Computed values

We ran r2SCAN with spin–orbit coupling on tetragonal Co₂CaSi₂ in I4/mmm, tetragonal (remark: not checked against measurements) and found that its ballistic conductance per area (across the (001) plane) is 0.540 ×10¹⁵ S/m², its ballistic conductance per area (across the (100) plane) is 0.424 ×10¹⁵ S/m², its ballistic conductance per area (across the (110) plane) is 0.415 ×10¹⁵ S/m², its ballistic conductance per area (across the (101) plane) is 0.448 ×10¹⁵ S/m², its ballistic conductance per area (across the (111) plane) is 0.423 ×10¹⁵ S/m² and its ballistic conductance per area (mean over all planes) is 0.460 ×10¹⁵ S/m².
When orthorhombic Cd₇Sc in Cmcm, orthorhombic (crystal structure from r2SCAN, cell edges a, c, b in order of increasing length) is calculated with r2SCAN with spin–orbit coupling, the ballistic conductance per area (across the (111) plane) is 0.428 ×10¹⁵ S/m².
We ran LAK on half-Heusler ZnNiSb (relaxed using the r2SCAN functional) and found that its ballistic conductance per area (across the (001) plane) is 0.748 ×10¹⁵ S/m², its ballistic conductance per area (across the (110) plane) is 0.737 ×10¹⁵ S/m² and its ballistic conductance per area (across the (111) plane) is 0.784 ×10¹⁵ S/m².
We ran r2SCAN with spin–orbit coupling on ScNiGa2 in Cmcm (r2SCAN structure, axes a < c < b) and found that its ballistic conductance per area (across the (001) plane) is 0.384 ×10¹⁵ S/m², its ballistic conductance per area (across the (100) plane) is 0.580 ×10¹⁵ S/m², its ballistic conductance per area (across the (010) plane) is 0.399 ×10¹⁵ S/m², its ballistic conductance per area (across the (110) plane) is 0.563 ×10¹⁵ S/m², its ballistic conductance per area (across the (101) plane) is 0.544 ×10¹⁵ S/m² and its ballistic conductance per area (across the (011) plane) is 0.433 ×10¹⁵ S/m².
When orthorhombic InNa₂ in C222₁, orthorhombic (crystal structure from r2SCAN, cell edges a, c, b in order of increasing length) is calculated with r²SCAN (remark: its Fermi surface is small, so slight doping could change this greatly), the ballistic conductance per area (across the (001) plane) is 0.0260 ×10¹⁵ S/m², the ballistic conductance per area (across the (100) plane) is 0.0252 ×10¹⁵ S/m², the ballistic conductance per area (across the (010) plane) is 0.0203 ×10¹⁵ S/m², the ballistic conductance per area (across the (110) plane) is 0.0238 ×10¹⁵ S/m², the ballistic conductance per area (across the (101) plane) is 0.0258 ×10¹⁵ S/m² and the ballistic conductance per area (across the (011) plane) is 0.0254 ×10¹⁵ S/m².
When orthorhombic AuNaGe in Imm2, orthorhombic (crystal structure from r²SCAN, cell edges a, b, c in order of increasing length) is calculated with PBEsol, the ballistic conductance per area (across the (001) plane) is 0.385 ×10¹⁵ S/m², the ballistic conductance per area (across the (100) plane) is 0.504 ×10¹⁵ S/m², the ballistic conductance per area (across the (010) plane) is 0.291 ×10¹⁵ S/m², the ballistic conductance per area (across the (110) plane) is 0.448 ×10¹⁵ S/m², the ballistic conductance per area (across the (101) plane) is 0.481 ×10¹⁵ S/m² and the ballistic conductance per area (across the (011) plane) is 0.339 ×10¹⁵ S/m².
When NaAu2 in Fd-3m (r2SCAN structure) is calculated with r²SCAN, the ballistic conductance per area (across the (001) plane) is 0.495 ×10¹⁵ S/m², the ballistic conductance per area (across the (110) plane) is 0.494 ×10¹⁵ S/m² and the ballistic conductance per area (across the (111) plane) is 0.468 ×10¹⁵ S/m².
We ran LAK on Ni5Al3 in Cmmm (with the a axis shorter than b) (remark: not checked against measurements) and found that its ballistic conductance per area (across the (001) plane) is 0.634 ×10¹⁵ S/m², its ballistic conductance per area (across the (100) plane) is 0.678 ×10¹⁵ S/m², its ballistic conductance per area (across the (010) plane) is 0.423 ×10¹⁵ S/m², its ballistic conductance per area (across the (110) plane) is 0.579 ×10¹⁵ S/m², its ballistic conductance per area (across the (101) plane) is 0.633 ×10¹⁵ S/m² and its ballistic conductance per area (across the (011) plane) is 0.604 ×10¹⁵ S/m².
When NbPdSi in Pnma (r2SCAN structure, axes b < a < c) is calculated with r2SCAN with spin–orbit coupling, the ballistic conductance per area (across the (001) plane) is 0.407 ×10¹⁵ S/m², the ballistic conductance per area (across the (100) plane) is 0.392 ×10¹⁵ S/m², the ballistic conductance per area (across the (010) plane) is 0.375 ×10¹⁵ S/m², the ballistic conductance per area (across the (110) plane) is 0.372 ×10¹⁵ S/m², the ballistic conductance per area (across the (101) plane) is 0.409 ×10¹⁵ S/m² and the ballistic conductance per area (across the (011) plane) is 0.375 ×10¹⁵ S/m².
When cubic CdRuLa₄ in F4̄3m, cubic (relaxed using the r2SCAN functional) is calculated with r2SCAN with spin–orbit coupling, the ballistic conductance per area (across the (001) plane) is 0.182 ×10¹⁵ S/m², the ballistic conductance per area (across the (110) plane) is 0.181 ×10¹⁵ S/m² and the ballistic conductance per area (across the (111) plane) is 0.181 ×10¹⁵ S/m².
We ran LAK on α-Al₂BaGe₂ (structure optimized with r2SCAN, axes chosen so that c > a > b) (remark: its Fermi surface is small, so slight doping could change this greatly) and found that its ballistic conductance per area (across the (001) plane) is 0.00939 ×10¹⁵ S/m², its ballistic conductance per area (across the (100) plane) is 0.0151 ×10¹⁵ S/m², its ballistic conductance per area (across the (010) plane) is 0.0253 ×10¹⁵ S/m², its ballistic conductance per area (across the (110) plane) is 0.0241 ×10¹⁵ S/m², its ballistic conductance per area (across the (101) plane) is 0.0134 ×10¹⁵ S/m² and its ballistic conductance per area (across the (011) plane) is 0.0239 ×10¹⁵ S/m².
When Zr3Au2Al in Fd-3m (r2SCAN structure) is calculated with r²SCAN, the ballistic conductance per area (across the (001) plane) is 0.252 ×10¹⁵ S/m², the ballistic conductance per area (across the (110) plane) is 0.247 ×10¹⁵ S/m² and the ballistic conductance per area (across the (111) plane) is 0.249 ×10¹⁵ S/m².